1. A15 V₃Ga (Pm3̄n): SevenNet-0 (machine-learned potential) average volume per atom 13.7 Å³ per atom
2. CuNiP (F4̄3m): SOGGA average volume per atom 12.2 Å³ per atom
3. Ga4SbAsBi2 (I-4): PBE0 average volume per atom 28.6 Å³ per atom
4. ordered Sn₀.₄Si₀.₁Ge₀.₅ (R3m): GFN1-xTB (tight binding) average volume per atom 27.2 Å³ per atom
5. HfRuSn (F-43m): DFT (PBEsol) average volume per atom 20.6 Å³ per atom
6. Zr₄CN (Cmmm), +1% biaxial strain in the (010) plane: TM average volume per atom 16.7 Å³ per atom
7. Na₃H₂F (I4/mmm): vdW-DF average volume per atom 14.1 Å³ per atom
8. WNi₃ (P6₃/mmc): DFT (PBEsol) average volume per atom 11.5 Å³ per atom
9. Ba₃As₂Sb (P6̄2m): DFT (r2SCAN) average volume per atom 38.9 Å³ per atom
10. Rb2PdF5 (P4/mmm), +1.2% biaxial strain in the (100) plane: SevenNet-l3i5 (machine-learned potential) average volume per atom 21.1 Å³ per atom
11. Mg2Al2S2Se3 (P-3m1): HSE06+D3 average volume per atom 22.0 Å³ per atom
12. CaYRh₂ (P4/mmm): OFR2 average volume per atom 19.5 Å³ per atom